Crystal	Symmetry	Functional	Shear modulus [GPa]	Elastic modulus [GPa]
SiB2O5	Pbam	r2SCAN meta-GGA	190	463